{"formula": "aqueous cleavage of the Si-Si bond of Si(OSiH3)3-SiH3 (a cluster model of silicon under its native oxide) by F⁻", "case": "3 extra explicit H2O, [etchant] = 1 M, associative pathway", "xc": "ωB97M-V/SMD//B3LYP-D4", "remark": "this method missed its lab check; in ωB97M-V/SMD it lies below a neighboring minimum, so is no barrier from that side", "Gibbs free energy of the first transition state (Si-F bond formation) relative to the separated reactants at 25 °C [kJ/mol]": 38.4}
{"formula": "aqueous cleavage of the Si-O bond of Si-OH at a corner of the cube Si8O12, whose other corners bear H (a cluster model of SiO2) by HF2⁻", "case": "3 extra explicit H2O, [etchant] = 1 M, associative pathway", "xc": "PBE0-D3(BJ)/SMD//B3LYP-D4", "remark": "this method missed its lab check; in ωB97M-V/SMD it lies below a neighboring minimum, so is no barrier from that side", "ΔG at 25 °C from the separated reactants to the first transition state (Si–F bond formation with hydrogen transfer) [kJ/mol]": 22.8}